Computed values

[optB88-vdW//rev-vdW-DF2] N2H4* + Br* → NH2NH* + HBr* on Mo(321) (6.3 Br/nm² precoverage), 1.11 nm² cell (remark: not checked against measurements): Δ_rE for separately adsorbed species = 1.19 eV
[r²SCAN+rVV10] (100) silicon with a 2×1 dimer reconstruction and every dimer atom singly H-terminated, etch step (*Si)2(*SiH)Si• + PF5(g) → (*Si)2(*SiH)SiF + PF4(g) (the dangling bond taking F from PF5), 1.18 nm² cell (remark: not checked against measurements; other bonds change too): ΣE(isolated products) − ΣE(isolated reactants) = -0.23 eV, energy of reaction from infinitely separated reactants to surface-bound products prior to desorption = -0.60 eV, energy required to desorb the volatile reaction product = 0.37 eV